First-principles data

r2SCAN+rVV10 predicts that dimolybdenum carbide (101) grown on KErS2 (0001) has a shortest nearest-neighbour distance across the interface of 2.65 Å and an interfacial dipole of 3.72 eV. r2SCAN+rVV10 predicts that Si2CN4 (100) grown on rhodium (111) (remark: this method missed its lab check) has a static relative permittivity of the film normal to the interface of 5.12.